Simulation summary

an O vacancy near the interface of amorphous Al2O3 on amorphous InGa3Zn2O8, 0.4 Å into the amorphous Al2O3 from interface 2, at a site bonded to 2 Al + 1 Ga + 1 In
functional: HSE
remark: one site in one model; a metastable level; a nearby site is lower; a lower state of another sort isn't counted; this method missed its lab check; includes rebonding
vertical charge transition level above the VBM of amorphous InGa3Zn2O8 (charge 0 → +1): 1.00 eV
lattice relaxation energy following the vertical 0 → +1 transition: 1.74 eV
configuration coordinate displacement ΔQ for the +1/0 transition: 7.8 amu^½ Å